Simulation summary

MgCu5 (R32), neutral N interstitial, 24-atom cell, Mg-rich by PET-OMat-S (machine-learned potential) → E_form 1.1 eV